Calculated properties

## amorphous Al2O3 with 7.2 OH per nm², surface O atom (bonded to 3 Al; accepting an H bond from O; 2.9 Å below the adsorbate-free surface's top heavy atom) beside intact adsorbed SiMeCl3, coverage 0.90 per nm²
r²SCAN+rVV10 results
remark: one small patch, and a learned potential made the glass; the surface is metastable, as it has a lower form; at best metastable, as a reacted form is lower; a bond of the surface opens
shortest bond length O-Al: 1.79 Å
longest bond length O-Al: 1.91 Å
hydrogen-bond length from H to its acceptor (accepted from O): 1.70 Å